DFT results

compound & space group & case & theory & remark & result & expt. \\
\hline
monoclinic ordered Hf0.5Ti0.5O2(010) slab & Pc, no. 7 & 15.8 Å thick film & optB88-vdW & - & theoretical minimum direct band gap 3.298 eV & - \\
B1 RbF(001) slab & - & 8.6 Å thick film & SevenNet-l3i5 (machine-learned potential) & - & γ_surf 0.2 J/m2 & - \\
orthorhombic Ta2NbC3 & Immm, no. 71 & - & PET-OMAD-S (machine-learned potential) & - & incompressibility 297 GPa & - \\
tetragonal BaZnAsF & P4/nmm, no. 129 & neutral v_Ba defect, 32-atom supercell & r²SCAN & - & avg. 1NN radial relaxation around the defect (+ outward, − inward) 0.254 Å; largest host-atom relaxation distance 0.255 Å & - \\
CaCl2-type TiO2 & Pnnm, no. 58 & In_Ti defect, -1.2% biaxial strain in the (100) plane, 1/8 doping & GGA-PBE & - & theoretical largest spacing between adjacent energy levels near the Fermi level 1.964 eV; theoretical HOMO-LUMO gap 0.000 eV & undoped TiO2 (tetragonal): band gap = 3.1 eV \\
rhombohedral Sc4SbAs3Se8Te4 & R3m, no. 160 & - & r²SCAN+D3(BJ) & - & ΔHf -0.8 eV atom⁻¹ & - \\
monoclinic Ge2Bi2SeTe4 & Cm, no. 8 & - & GGA-PBEsol & - & theoretical Eg 0.3 eV & - \\
LaNi2Si & R-3m & (11-20) surface, 8.0 Å film & GGA-PBEsol & - & work function Φ 3.8 eV & - \\
trigonal Sc2GaN3 & P-3m1, no. 164 & In_Sc defect, 1 of 8 replaced & SCAN & doubtful: it includes the strain energy of another functional's geometry & substitution energy 4.9 eV & - \\
orthorhombic ordered Ge0.5Si0.5O2(010) slab & Cmmm, no. 65 & 9.2 Å thick film & GGA-PBE & - & γ_surf 1.0 J/m2 & - \\
tetragonal HfSiTe & P4/nmm, no. 129 & - & r²SCAN+D3(BJ) & - & DOS within ~0.4 eV of EF 0.206 states/eV per atom & - \\
GaN(10-10) slab & - & 11.0 Å thick film & GLLB-SC & - & theoretical Eg 3.1 eV & bulk GaN (wurtzite, P63mc): band gap = 3.42 eV (300 K) \\
hexagonal Ba3NBi & P63/mmc, no. 194 & - & GGA-PBE & doubtful & ΔHf -0.8 eV atom⁻¹ & - \\
HfPtSi2 & Pmc21 & (010) surface, 6.8 Å film & optB88-vdW & - & work function Φ 3.7 eV & - \\
cubic perovskite RbMgF3 & Pm-3m, no. 221 & neutral v_Rb defect, 40-atom supercell & r²SCAN & - & avg. 1NN radial relaxation around the defect (+ outward, − inward) 0.040 Å; largest host-atom relaxation distance 0.050 Å & - \\
4H(b)-TaSe2 & - & sheet, layer count 3 & DFT-LDA & - & DOS within ~0.2 eV of EF 0.587 states/eV per atom & - \\
monoclinic YScTa2O8 & P2, no. 3 & - & r²SCAN & doubtful: it includes the strain energy of another functional's geometry & ΔHf -3.5 eV atom⁻¹ & - \\
BaZn2P2 & I4/mmm & Ga substituting for Zn, 10% Ga & r²SCAN & - & DOS within ~0.4 eV of EF 0.130 states/eV per atom & - \\
α-MoSi2(100) slab & - & 6.4 Å thick film & GGA-PBEsol & - & ⟨dNN⟩ 2.527 Å; z_max − z_min of the slab's atomic positions 4.638 Å; shortest nearest-neighbor distance 2.512 Å & - \\
trigonal RhCo2 & P-3m1, no. 164 & - & GGA-PBE & - & total magnetic moment per atom 1.4 μB per atom & - \\
cubic TaNiSi(110) slab & F-43m, no. 216 & 6.0 Å thick film & WC & - & work function Φ 4.5 eV & - \\
trigonal ZrSiC2 & P3m1, no. 156 & P_C defect (site 6 of 6), 1 of 18 replaced & GGA-PBE & doubtful: the moment doesn't fit the electron count, so bands are partly filled on this k-mesh & total spin moment per cell 0.780 μ_B; largest atomic spin magnetic moment 0.177 μ_B & - \\
monoclinic MnNi2Cl6 & C2/m, no. 12 & sheet, layer count 2 & rev-vdW-DF2 & - & cleavage energy 0.2 J/m2 & - \\
rhombohedral ordered Mg3Sb1.5As0.5 & R-3m, no. 166 & - & GGA-PBEsol & - & volume per atom 27 Å3/atom & - \\